α-cristobalite SiO2(101) with 4.9 Si-H per nm², etch step (*O)3SiH + H2O(g) → (*O)3Si(OH) + H2(g) (H2O replacing H), cell area 1.63 nm² by r2SCAN+rVV10 (remark: this method missed its lab check on barriers) → intrinsic activation barrier (referenced to the adsorbed reactants) 1.60 eV, relative TS energy (separated reactants = 0) 1.31 eV, backward barrier from the surface-bound products 2.45 eV, overall energy barrier (largest increase from any state to a subsequent one, including desorption) 1.60 eV
isolated neutral Zn–Ru diatomic system, lowest-energy state found, zero impact parameter, as a function of c.m. collision energy by scalar-relativistic LDA (remark: not checked against measurements) → minimum internuclear distance at a collision energy of 1000 eV 0.610 angstrom, minimum internuclear distance at a collision energy of 3000 eV 0.4379 angstrom
anatase-type TiO₂ with Ti-site co-doping by 2 Ga and 2 Sb per 8 formula units, relaxed to zero stress, lowest-energy configuration sampled, SG P2 by DD-PBE0 on r2SCAN+rVV10 geometries (remark: not checked against measurements) → computed E_gap 4.67 eV
Si(100)(2×1)-H, one H atop each dimer atom, etch step (*Si)SiF3 + HCl(g) → *SiH + SiClF3(g) (HCl breaking the last Si-Si back bond; once the site has reacted with 2 HF), 1.18 nm² supercell by RPBE//r2SCAN+rVV10 (remark: not checked against measurements; other bonds change too; the product probably lies well above its usual form) → energy of reaction between the separated reactants and the separated products -0.48 eV
dissociative electron attachment to gas-phase PbOF₂ yielding F⁻ and PbOF by ωB97M-V//ωB97X-D3(BJ) (remark: not checked against measurements) → Eth (thermochemical, 0 K) -1.17 eV
gas-phase dissociation NtBu → (CH3)2CN + CH3, parent molecule: tert-butylnitrene by CCSD(T)//ωB97X-D3(BJ) (remark: not checked against measurements) → dissociation energy at 0 K 0.76 eV
individual Cu atom on an uncovered GaAs(110) substrate, non-reacted adsorption configuration by r2SCAN+rVV10 (remark: this method missed its lab check) → adsorption energy relative to the isolated gas-phase atom (positive = exothermic) 2.47 eV
MgO in Fm-3m, interstitial O, in its lowest form at each charge by HSE06 hybrid DFT (remark: not checked against measurements) → ΔV_rel (q = -2, EF = EV) 28.8 Å^3, relaxation volume of the defect with charge -2, electron chemical potential at the CBM 8.1 Å^3, linear strain dependence of the formation energy under in-plane biaxial tension on (001), defect charge -2, Fermi level pinned at the valence band edge -408 meV/%, dE^f/dε under [110] uniaxial tension, charge state -2, EF = EV -195 meV/%
the reaction Rh(cod)(Cp)* + O* → Rh(cyclo[CCH2CH2CHCHCH2CH2CH])(Cp)* + OH* on Rh(211), cod: 1,5-cyclooctadiene by harmonic transition-state theory on rev-vdW-DF2 (remark: this method missed its lab check on barriers) → base-10 logarithm of the per-site forward rate constant in s⁻¹ at 200 °C and unit coverages 7.4, base-10 logarithm of the per-site forward rate constant in s⁻¹ at 300 °C and unit coverages 8.3, base-10 logarithm of the per-site forward rate constant in s⁻¹ at 400 °C and unit coverages 8.9, log10 of the reverse rate constant in s⁻¹ at 300 °C, per site at unit coverages -6.7
amorphous InGaZnO₄ quenched at 270 K/ps, Ga atom (bonded to 4 O; 3.58 Å from the defect) at an O vacancy holding one H (charge -1; as H on metal; the missing O was bonded to 2 In and 1 Ga; nearest metals Ga at 1.6 Å, In at 2.1 Å, In at 2.7 Å, Ga at 3.5 Å and Ga at 3.6 Å) by r2SCAN meta-GGA (remark: such values missed their lab check; a learned potential made the glass; it may ionize in a larger cell; metals trap two of the electrons, and in HSE06 such forms are almost never as stable as charge +1) → NQCC C_Q for Ga-71 -9.1 MHz, asymmetry ηQ of the quadrupole coupling tensor 0.50
NTa in P6̄m2, Cu diffusion by exchange with a vacancy, Ta-site substitutional–vacancy pair, vacancy also on the Ta site by PBEsol on r2SCAN geometries (remark: not checked against measurements) → binding energy of the solute–vacancy pair (positive values mean binding) 0.57 eV
dissociation of gaseous Cr(CO)₃ into Cr(CO)₂ and CO by ωB97M-V//ωB97X-D3(BJ) (remark: not checked against measurements; a ground state's spin is unsure; spin-contaminated) → dissociation energy at 0 K 1.16 eV
IrAl(110) slab with one Zn atom substituted at the Ir site 0.3 Å below its Al/Ir-terminated surface by BEEF-vdW on rescaled rev-vdW-DF2 geometries (remark: the same calculation in rev-vdW-DF2 missed its lab check on pure metals) → E_sub (Zn replacing Ir, solid Zn and Ir as references) 0.65 eV, energy change on moving the impurity to this site from an equivalent site 4.4 Å below the surface -1.42 eV
amorphous Si3N4 with 4.3 NH2 and 4.3 NH per nm², reaction [C5H9O2]* + Ru(EtCp)2 → EtCp* + [C5H9O2]Ru(EtCp) (Ru(EtCp)2 = bis(ethylcyclopentadienyl)ruthenium) at a full inhibitor layer of pivalic acid (bound by tBuCOOH + NH2* → C5H9O2* + NH3; 3.4 per nm²), 1.16 nm² cell, gas at 10 Pa by transition-state theory on optB88-vdW//r2SCAN+rVV10 (remark: not checked against measurements; from a constrained structure, not a true saddle; its edge-sharing tetrahedra may be unusually reactive; one patch of a glass that a learned potential made; other bonds change too; the final products' energy is unknown; the slab has a lower form; with estimated vibrations) → lg(r_net / s⁻¹) per site, competing pathways excluded, T = 150 °C -101.1, lg(r_net / s⁻¹) per site, competing pathways excluded, T = 250 °C -82.0, lg(r_net / s⁻¹) per site, competing pathways excluded, T = 350 °C -69.1
In₂O₃ in the amorphous phase, In atom (with a share of the trapped electrons; neighbours O at 2.07, 2.13 and 2.32 Å; nearest metal In at 2.99 Å; 2.37 Å from the defect) at an O vacancy holding one H (charge -1; as H on metal; the missing O was bonded to 3 In; nearest metals In at 2.1 Å, In at 2.4 Å, In at 2.5 Å, In at 3.2 Å and In at 3.6 Å) by r2SCAN meta-GGA (remark: such values missed their lab check, which had only other elements; a learned potential made the glass; it may ionize in a larger cell; metals trap two of the electrons, and in HSE06 such forms are almost never as stable as charge +1; includes a lasting rearrangement of the glass) → ¹¹⁵In NQCC (C_Q) -376 MHz, asymmetry ηQ of the quadrupole coupling tensor 0.64
gas-phase reaction MoHF3 → MoF2 + HF by CCSD(T)//PBE0-D3(BJ) (remark: not checked against measurements; a large T1 diagnostic; the products need a change of spin) → enthalpy of activation at 298 K (one step) 278.5 kJ mol⁻¹
H interstitial near the amorphous HfO₂/amorphous InGaZnO₄ interface, a-HfO₂, 1.8 Å from interface 1, 1 O (q = +1) or 1 In + 1 Zn (q = -1) neighbors, EF at a-InGaZnO₄ VBM, chemical potential from the H₂ molecule by HSE06 hybrid DFT (remark: one site in one model; its depth differs with its charge; not checked against measurements) → E_f (q = -1) 4.37 eV
shorted FeCAP made of (001)-oriented Pca21 HfO₂ and W(110) electrodes, 6 cation planes thick, bcc W strained to fit the film, abrupt single-domain model, polarization counted from cubic fluorite, planes counted from the interface that the polarization points away from by r2SCAN+rVV10 (remark: not checked against measurements) → avg. cation Bader charge, cation plane no. 1 2.44 e, avg. cation Bader charge, cation plane no. 2 2.65 e, avg. cation Bader charge, cation plane no. 3 2.66 e, avg. cation Bader charge, cation plane no. 4 2.66 e, avg. cation Bader charge, cation plane no. 5 2.65 e, avg. cation Bader charge, cation plane no. 6 2.28 e
gallium zinc oxide (amorphous, 1 Ga per 1 Zn), H atom (neighbours Ga at 1.63 Å (which has 4 O), Zn at 1.86 Å (4 O); nearest O at 2.52 and 2.54 Å) at an O vacancy holding one H (charge 0; as H on metal; the missing O was bonded to 2 Ga and 1 Zn; nearest metals Zn at 1.8 Å, Ga at 1.9 Å, Zn at 2.5 Å, Ga at 2.8 Å and Ga at 3.3 Å) by r2SCAN meta-GGA (remark: a learned potential made the glass; this form is never the stable one in HSE06) → s-projected atomic spin population (PAW sphere) 0.002 electrons
Al adatom layer on Al-terminated Al₃Ta(110), supercell area of 1.4 nm² by rev-vdW-DF2 (remark: not checked against measurements; lies above a mixture of thinner and denser layers in rev-vdW-DF2) → average formation energy per adsorbate at a coverage of 15.1 nm⁻², relative to bulk Al 0.02 eV
wurtzite ZnO, stress-free by r2SCAN+rVV10 → ε11^S (static, ⊥ c) 8.72, ε∥(0) for E ∥ c at fixed strain 9.52
one Ag atom on free-standing monolayer 1H-MoS₂ with one S vacancy in the top face, under 4% biaxial tensile strain by HSE06+rVV10 on r2SCAN+rVV10 geometries (remark: not checked against measurements; from below, a trap on the path costs more to leave) → energy barrier for penetration through the sheet from above, measured from the landing site 3.26 eV, energy barrier for penetration through the sheet from below, measured from the landing site 2.09 eV
gaseous Mo(iPr)F5, name: pentafluoro(isopropyl)molybdenum by ωB97M-V//ωB97X-D3(BJ) (remark: not checked against measurements) → vertical IE 10.65 eV, vertical electron affinity (VEA) 2.91 eV, adiabatic electron affinity 3.49 eV, anion vertical detachment energy 4.11 eV
monoclinic (P21/c) ZrO2 with Y on 12.5% of the cation sites and compensating vacancies on 3.12% of the O sites, with the dopants filling adjacent cation planes in turn, normal to the polar phase's a axis, no applied stress or strain, modeled with a Zr₂₈Y₄O₆₂ cell by r2SCAN meta-GGA (remark: not checked against measurements) → computed E_gap (counting any defect levels) 4.14 eV